Simulation summary

## alpha-potassium tetrabromozincate (No. 11), Cu incorporated on the Zn sublattice, 25% Cu-doped
r2SCAN+D4 results
net magnetic moment of the simulation cell (spin only): 1 μ_B
maximum site-projected spin moment: 0.512 μ_B

## Al5 As2 P3 (No. 8), Si incorporated on the P sublattice (site 2 of 3), site fraction 1/15
r2SCAN meta-GGA results
a-axis lattice constant: 13.07 Å
unit-cell parameter b: 3.938 Å
c-axis lattice parameter: 9.629 Å
average distance from the impurity site to the 4 nearest atoms: 2.426 Å
relative change in volume per atom: 0.590 %

## Al1 Au8 (No. 139)
DFT (PBEsol) results
formation energy per atom: -0.12 eV per atom

## Fe1 Ti2 (No. 139), (110)-oriented surface, slab thickness = 6.3 Å
r2SCAN meta-GGA results
mean nearest-neighbour distance: 2.457 Å
geometric slab thickness excluding atomic radii: 4.170 Å
minimum nearest-neighbour distance: 2.419 Å